We ran HSE06@PBE on an atomically thin sheet of antimony tritelluride and found that its calculated energy gap is 1.0 eV.
We ran HSE06@PBE on wurtzite ZnSe (space group P63mc) and found that its calculated energy gap is 2.4 eV. Measurements on ZnSe (P63mc) find a band gap of 2.8 eV (wurtzite, 300 K, direct).
We ran r2SCAN on Ru2CoCu (space group Pmmm) (remark: doubtful) and found that its calculated energy gap is 0.0 eV.
When MnPtNi₂ (space group Pmm2, No. 25) (biaxially strained by +2% in the (001) plane) is calculated with PBE, the calculated energy gap is 0.0 eV.